We ran HSE06 hybrid DFT on Cs2CaZn2Se4 (C2/m, monoclinic) and found that its mean nearest-neighbour distance of Se is 2.483 Å.
We ran HSE06 hybrid DFT on Rb2CaZn2Se4 (C2/m, monoclinic) and found that its mean nearest-neighbour distance of Se is 2.477 Å.
When Cu2GaBSeS3 (Cc, monoclinic) is calculated with r2SCAN meta-GGA, the mean nearest-neighbour distance of Se is 2.105 Å and the mean nearest-neighbour distance of S is 1.968 Å.
We ran DFT (PBEsol) on ordered BaSe1.5S0.5 (P1, triclinic) and found that its mean nearest-neighbour distance of Se is 2.390 Å.
When ordered BiSe0.5S1.5 (Cm, monoclinic) is calculated with HSE06+D3, the mean nearest-neighbour distance of Se is 2.203 Å and the mean nearest-neighbour distance of S is 2.458 Å.